Simulation summary

At the HSE06 ΔSCF on r2SCAN+rVV10 geometries level, an N atom (in C8H22HfN3; bonded to 2 C and Hf; one of 2 alike) of the adsorbed product of the step O-Hf(NEt2)3* + NH3 → O-Hf(NH2)(NEt2)2* + HNEt2 (earlier: Hf(NEt2)4 binds at O-H and loses NEt2 as HNEt2) on SiO2(101) (α-cristobalite, single SiOH: 4.9 nm⁻²) (θ = 0.61 nm⁻²) (remark: not checked against measurements; the product may have lower forms) shows a core-level N 1s binding-energy shift (relative to N bonded to 2 C and Hf in gaseous Hf(NEt2)4) of 0.22 eV.